Q: What does PET-OMat-S (machine-learned potential) give for W2HfSnS8 (space group Pmm2) (remark: doubtful: it includes the strain energy of another functional's geometry)?
A: The E_form is -0.6 eV per atom.

Task: estimate the PBE0@PBE result for a (110) slab of LaNO4 (space group I41/amd) (5.0 Å thick layer).
Answer: ionization potential 7.9 eV